Hf(NMe2)4 adsorbed on diamond(111), with one H on each top C atom, associative (non-dissociative) adsorption at 1.14 nm⁻² by r2SCAN+rVV10 (remark: not checked against measurements) => adsorption energy E$_{ads}$ (negative = exothermic) -0.74 eV
c-BN, cobalt substituting for boron (Co$_{\mathrm{B}}$), charge -1, spin 3/2, about Td symmetry, nucleus: N with 3 B at 1.50 Å and 1 Co at 1.82 Å, 1.82 Å from the atom with the most spin, mean of 4 alike by DD-PBE0 on HSE06 geometries => isotropic hyperfine parameter A$_{iso}$ of ¹⁴N 1.70 MHz, axial part b of the ¹⁴N hyperfine interaction (A∥ = a$_{iso}$ + 2b) 1.64 MHz, e²Qq/h (¹⁴N) -2.15 MHz, spin-up minus spin-down electron count in the atom's Voronoi cell 0.087 electrons
sinoite (Si$_2$N$_2$O), phosphorus–phosphorus complex (P$_{\mathrm{Si}}$–P$_{\mathrm{Si}}$), charge state 0 by r²SCAN => Bader partial charge q on one nitrogen atom lying 2.8 Å from the defect center -2.24 e, average partial charge from Bader analysis of 2 silicon atoms 3.1 Å away from the defect center 3.12 e, Bader partial charge q on one oxygen atom lying 3.3 Å from the defect center -1.61 e, Bader partial charge q on one silicon atom lying 3.5 Å from the defect center 3.11 e, Bader partial charge q on one silicon atom lying 3.6 Å from the defect center 3.12 e, Bader partial charge q on one nitrogen atom lying 3.7 Å from the defect center -2.29 e
migration of interstitial B along the Σ5 (210) symmetric tilt grain boundary about [001] in CsCl-structured NiAl by RPBE (remark: not checked against measurements) => defect segregation energy with respect to bulk NiAl (negative = bound) -2.82 eV
substitutional Al on the Ta site 0.9 Å below the N-terminated ε-TaN(10$\bar{1}$1) surface by r2SCAN+rVV10 on rescaled rev-vdW-DF2 geometries (remark: the same calculation in rev-vdW-DF2 missed its lab check on pure metals) => E$_{sub}$ (Al replacing Ta, solid Al and Ta as references) 0.90 eV, segregation energy relative to the equivalent site 3.3 Å below the surface (negative if this site is favored) -0.88 eV
Mg at the Σ3(111)[1$\bar{1}$0] coherent twin boundary in fcc Al, solute in place of Al, solute density per area 1.21 nm⁻² by PBEsol + Landauer transport (remark: the same calculation in r2SCAN missed its lab check on pure metals' clean boundaries; the solute hardly binds there; the solute's site lies off the boundary plane; may not be converged) => added area-specific resistance vs. the undoped boundary 0.008 fΩ m², area-specific resistance 0.140 fΩ m², average reflection probability R 17.1 %, Landauer conductance per unit cross-sectional area 1.221 ×10¹⁵ S/m²
hydroxyl-covered wurtzite-type ZnO(0001) bearing 5.6 bridge-bonded OH groups per square nanometer, surface Zn atom (bonded to 4 O; 1.3 Å below the adsorbate-free surface's top heavy atom; one of 2 alike) beside the adsorbed product of the step OH* + H2S → SH* + H2O, adsorption density 0.92 nm⁻² by HSE06 ΔSCF on r2SCAN+rVV10 geometries (remark: its lab check passed, but had no case like this; the slab has an unscreened polarization field; the slab's own field lowers the top's lines by roughly 0.2 eV against the substrate's; the product may have lower forms) => ΔE$_B$(Zn 2p3/2) relative to the substrate line 0.72 eV
gaseous CoCl2(AsH3), name: (arsine)dichlorocobalt by ωB97M-V//ωB97X-D3(BJ) (remark: not checked against measurements) => adiabatic electron affinity (optimised anion fragmented but still loosely held together) 2.18 eV
cubic Y$_2$O$_3$, oxygen–oxygen complex (O$_{\mathrm{i}}$–O$_{\mathrm{i}}$), charge -2, C1 symmetry, local vibrational mode: the highest of 4, mainly a stretch of O-O by PBEsol at r2SCAN's lattice (remark: its lab check passed, but had no case like this) => ν$_{harm}$ 891 1/cm
[Ag(C$_2$H$_8$N$_2$)$_2$]+ in water, roughly tetrahedral, singlet, ligand bound by 4 amine N; ligand, in any protonation state: ethylenediamine by B3LYP-D4/C-PCM with 12 explicit outer waters => avg. d(Ag–N_amine) 2.387 Å, number of solute–outer water hydrogen bonds with the solute as donor 1, number of hydrogen bonds accepted from outer-sphere water molecules 0.00
α-cristobalite SiO$_2$(101) surface carrying 4.9 Si-H per nm², surface Si atom (bonded to 3 O, and to O of the adsorbate; 0.1 Å below the adsorbate-free surface's top heavy atom; one of 2 alike) beside reacted O3 (split into OH (with H from the slab, on Si) and HO2 (with H from the slab, on Si)), adsorption density 0.61 nm⁻² by r2SCAN on r2SCAN+rVV10 geometries (remark: other products may be lower) => atoms-in-molecules (AIM) charge on Si in the ground state 3.22 e, net Bader charge of the core-ionized silicon atom, core-hole charge included 3.47 e, initial-state Si 2p3/2 CLS range over like atoms (max − min) 0.17 eV
amorphous Ga-Zn oxide (Ga:Zn = 1:2), Zn atom (bonded to 5 O; 3.80 Å from the defect) at interstitial H (charge -1; as H on metal; nearest metals Zn at 1.6 Å, Zn at 2.0 Å, Zn at 2.4 Å, Ga at 2.5 Å and Ga at 2.9 Å) by LAK on r2SCAN geometries (remark: such values missed their lab check; a learned potential made the glass; usually not the lowest form at this charge; includes a lasting rearrangement of the glass) => ⁶⁷Zn NMR quadrupolar coupling parameter C_Q -9.2 MHz
F-decorated V_O near the interface between the (100) face of orthorhombic Hf$_{0.5}$Zr$_{0.5}$O$_2$ and amorphous SiO$_2$, 3.0 Å beyond interface 1, inside orthorhombic Hf$_{0.5}$Zr$_{0.5}$O$_2$ by HSE (remark: one site in one model; a nearby site is lower; a lower state of another sort isn't counted; not checked against measurements) => binding energy (positive if bound) relative to interstitial F 3.5 Å into the orthorhombic Hf0.5Zr0.5O2 (Fermi level at the VBM of orthorhombic Hf0.5Zr0.5O2) 3.23 eV, binding energy (positive if bound) relative to interstitial F 3.5 Å into the orthorhombic Hf0.5Zr0.5O2 (Fermi level at mid-gap of orthorhombic Hf0.5Zr0.5O2) 3.23 eV
rhombohedral LaAlO$_3$ (space group R$\bar{3}$c, #167), oxygen vacancy defect (Vac$_{\mathrm{O}}$), total magnetic moment 0 μB for q = +2 and 1 μB for q = +1 by HSE (remark: such barriers missed their lab check, and real ones can be far lower) => classical electron capture barrier at charge +2 from the configuration coordinate diagram 0.10 eV, Marcus electron-capture barrier, q = +2 0.10 eV, classical hole capture barrier at charge +1 from the configuration coordinate diagram 1.35 eV, Marcus-theory energy barrier to hole capture, initial charge +1 1.09 eV
free-standing (0001) film of hexagonal La$_2$O$_3$, space group P-3m1, 6 cation layers thick, indexed on a 3.9 × 3.9 × 6.1 Å cell, 2×2 cell, bare, doped with 1 Hf for La and 1 N for O per 53 Å² cell, dopants in the second cation layer by r2SCAN on r2SCAN+rVV10 geometries (remark: the same calculation in r2SCAN+rVV10 missed its lab check) => segregation energy from the film's middle (negative if favorable) -0.272 eV per Hf
AlAs, manganese interstitial (Mn$_{\mathrm{i}}$), atoms exchanged with reservoirs of the pure elements by HSE (remark: a lower state may be missing; a hybrid suits this metal reservoir poorly; not checked against measurements) => E$_{form}$ (E$_F$ at midgap) 0.98 eV, equilibrium charge state for a mid-gap Fermi level 2 e, energy of formation for net charge +2 with the electron chemical potential at the VBM -1.11 eV, energy of formation for net charge +1 with the electron chemical potential at the VBM 0.34 eV, energy of formation for net charge 0 with the electron chemical potential at the VBM 2.29 eV
O vacancy near the amorphous ZrO$_2$/amorphous Al$_2$O$_3$ interface, d = 2.0 Å from interface 1 into a-ZrO$_2$, local coordination 3 × Zr by HSE (remark: one site in one model) => net spin magnetic moment in charge state 0 0.00 μ_B, shortest distance between Zr atoms on opposite sides of the vacancy, charge state 0 3.18 Å
first intermediate along the pathway for aqueous Hf–O cleavage by HF in HfO$_2$ modeled as the Hf(OH)$_3$-OHf(OH)$_3$ cluster, 1 further explicit water, etchant at 1 mol/L, a path on which the metal first binds the new group; at this point: with the bond whole and a new group other than water on the metal by B3LYP-D4/C-PCM => Hf–O_LG distance (LG: leaving group) 2.035 Å, hafnium–fluorine distance in the new bond 2.028 Å, angle between the newly formed bond and the leaving-group bond 157 deg
a-InGaZnO (In:Ga:Zn = 1:3:6), O atom (bonded to 2 Ga and 2 Zn at 1.88 to 2.13 Å), no defects, quench #6 by HSE06 on r2SCAN geometries (remark: such values missed their lab check; a learned potential made the glass) => oxygen-17 quadrupolar coupling C_Q -4.22 MHz
HfCp(NMe2)3 adsorbed on hydroxylated monoclinic ZrO2(-111), with 4.5 bridging OH per nm², associative (non-dissociative) adsorption at 0.75 nm⁻² by r2SCAN+rVV10 (remark: not checked against measurements; partly dissociated, with a bond stretched by over 18%; at best metastable, as a reacted form is lower in r2SCAN+rVV10; a bond of the surface opens) => adsorption energy E$_{ads}$ (negative = exothermic) -1.81 eV
tungsten (110) with 0.5 monolayer of adsorbed oxygen in threefold hollow sites, forming a (2×1) superstructure, recoil ejection of O from the surface, kick 50° from the outward normal at a random open azimuth to the outermost O, which has 3 O-W bonds to the surface, 1.13 nm² cell at 0 K by r²SCAN (remark: this method missed its lab check on differences between elements' cohesive energies) => unrelaxed binding energy of O (cost of removal as a neutral atom, all atoms fixed) 7.39 eV
β-Si$_3$N$_4$(0001) covered with NH$_2$ (6.0 nm⁻²) and NH (6.0 nm⁻²), loss peak (mostly the bend of NH bonded to two Si) in the infrared difference spectrum (after less before, reacting groups only, field normal to the surface, 20 cm-1 line width) of the step N-H* + B2H6 → N-B2H5* + H2, slab model with a cell area of 1.5 nm² by r2SCAN+rVV10 (remark: not checked against measurements; the product may have lower forms) => lost infrared intensity, normalised to one cell and quoted for a single line of matching height 18 km/mol
the aqueous cleavage of the Si-C bond of Si(OSiH3)(OH)2-CH3 (a cluster model of a low-k organosilicate) by two HF, 3 further explicit waters, etchant at 1 mol/L, its parts already together, associative path by ωB97M-V/SMD//B3LYP-D4 (remark: this method missed its lab check) => electronic energy of the reactant complex relative to the isolated reactants -36.4 kJ/mol, TS1 electronic energy relative to infinitely separated reactants (Si-F bond forming, 2 H transfers) 4.1 kJ/mol, adduct-intermediate electronic energy measured from the reactants at infinite separation -22.8 kJ/mol, electronic energy of transition state 2, where the silicon–carbon bond breaks and 2 hydrogen transfers occur, relative to infinitely separated reactants 96.8 kJ/mol, electronic energy of the post-reaction complex with respect to the separated reactants -138.6 kJ/mol
a-InGaZnO (In:Ga:Zn = 10:1:1), Ga atom (bonded to 5 O at 1.91 to 2.02 Å), no defects, quench #6 by HSE06 on r2SCAN geometries (remark: such values missed their lab check; a learned potential made the glass; the sign means little, as η is near 1) => ⁷¹Ga C_Q 19.5 MHz
ordered Hf$_{0.5}$Zr$_{0.5}$O$_2$ (space group Pc, #7), vacancy–scandium complex (Vac$_{\mathrm{O}}$–Sc$_{\mathrm{Hf}}$), O site, 2 Hf + 2 Zr neighbours at a mean 2.19 Å, net moment 0 μB at charge -1 and 1 μB at charge -2 by r²SCAN (remark: the pair isn't bound at some charges; such energies were too low in their lab check) => optical ionization energy (vertical) for electron detrapping from charge -2 0.74 eV
GaN, iron–cadmium complex (Fe$_{\mathrm{Ga}}$–Cd$_{\mathrm{Ga}}$), most stable configuration of each charge state by HSE (remark: the spin is unsure; not checked against measurements) => P$_{min}$ (q = +1, E$_F$ at VBM), lowest principal value of the elastic dipole tensor P$_{ij}$ (P > 0 for expansion) 7.7 eV, middle principal elastic dipole moment at charge +1, Fermi level at VBM (sign convention: positive expands the crystal) 10.2 eV, maximum eigenvalue of the elastic dipole tensor P$_{ij}$ for q = +1 and E$_F$ = E$_{VBM}$ (positive = expansive) 13.9 eV
rhodium (111) surface, bare before adsorption, with 5.4 × 10¹⁴ Br atoms/cm² adsorbed, removal of one surface atom as RhBr3(g), in-plane supercell area: 0.75 nm2 by rev-vdW-DF2//r2SCAN+rVV10 (remark: not checked against measurements; an upper bound; r2SCAN+rVV10's magnetism here may be an artefact) => ΔE$_{removal}$ at the most favorable site found, with any ligands drawn from the surface 8.06 eV
4H-SiC (space group P6$_3$mc, #186), vanadium substituting for silicon complexed with boron substituting for carbon, most stable configuration of each charge state by r²SCAN (remark: the pair may not be bound; not checked against measurements) => V$_{rel}$ (q = -2, E$_F$ = VBM) 10.6 Å3, relaxation volume in charge state -2 with the Fermi level at the conduction band minimum 9.9 Å3, ∂E^f/∂ε$_{biax}$, (001) plane, tensile ε > 0, q = -2, E$_F$ = VBM -299 meV/%, slope of defect formation energy vs. tensile strain, uniaxial stress along [100], charge -2, Fermi level at the valence band edge -120 meV/%
a-InGaO (In:Ga = 1:2), O atom (of a hydroxyl; neighbours Ga at 1.88 Å (which has 4 O), In at 2.21 Å (5 O); H at 0.975 Å; 0.97 Å from the defect) at interstitial H (charge -1; as a hydroxyl; nearest metals Ga at 2.4 Å, Ga at 2.5 Å, Ga at 2.8 Å, In at 2.9 Å and In at 3.2 Å) by HSE06 on r2SCAN geometries (remark: such values missed their lab check; a learned potential made the glass; metals trap two of the electrons, and in HSE06 such forms are almost never as stable as charge +1; includes a lasting rearrangement of the glass; the sign means little, as η is near 1) => oxygen-17 quadrupolar coupling C_Q 6.90 MHz, EFG asymmetry parameter η 1
gaseous Ta(NtBu)(NH2)2, name: diamido(tert-butylimido)tantalum by G0W0@ωB97X-D3(BJ)//ωB97X-D3(BJ) (remark: not checked against measurements) => E$_B$ of occupied level 7 (numbered from the HOMO, degenerate levels grouped) 11.9 eV, E$_B$ of occupied level 8 (numbered from the HOMO, degenerate levels grouped) 12.8 eV, E$_B$ of occupied level 9 (numbered from the HOMO, degenerate levels grouped) 13.0 eV, E$_B$ of occupied level 10 (numbered from the HOMO, degenerate levels grouped) 13.5 eV, E$_B$ of occupied level 11 (numbered from the HOMO, degenerate levels grouped) 14.0 eV, E$_B$ of occupied level 12 (numbered from the HOMO, degenerate levels grouped) 14.8 eV
reaction Al(C2H5)(MeCp)* → Al(MeCp)* + C2H5* on Al-terminated D023-ZrAl3(110) by r2SCAN+rVV10//rev-vdW-DF2 (remark: the same calculation in rev-vdW-DF2 missed its lab check) => E$_{TS}$ − E$_{IS}$, with the adsorbed reactant as initial state 0.06 eV
SiH$_2$I$_2$ on the Si-terminated IrSi(011) surface (axes b < a < c) with a precoverage of 5.1 F per nm², periodic surface cell of 1.57 square nanometres by rev-vdW-DF2 (remark: this method missed its lab check on clean surfaces; it may split as it lands) => E$_{ads}$ (negative if bound) -0.91 eV